DFT results

We ran LDA on monoclinic InGaAl2As2Sb2 (space group Pm) and found that its polycrystalline transverse sound velocity is 2.513 km s⁻¹ and its θ_D^el is 279.2 K.

When L10 AgPd is calculated with PBE, the polycrystalline transverse sound velocity is 1.899 km s⁻¹ and the θ_D^el is 249.8 K.